Simulation summary

osmium trioxide in Pm-3m
functional: LDA
Poisson's ratio from the Hill-averaged bulk and shear moduli: 0.291
polycrystalline longitudinal sound velocity: 7.550 km/s
polycrystalline transverse sound velocity: 4.096 km/s
Debye temperature from elastic constants: 583.2 K

InSb in F-43m, on the lattice of GaSb
functional: GGA-PBEsol
Poisson's ratio from the Hill-averaged bulk and shear moduli: 0.421
polycrystalline longitudinal sound velocity: 4.218 km/s
polycrystalline transverse sound velocity: 1.558 km/s
Debye temperature from elastic constants: 172.4 K
experiment: unstrained InSb (sphalerite, F-43m): Poisson's ratio = 0.27; unstrained InSb (zincblende, F-43m): Debye temperature = 200 K (0 K)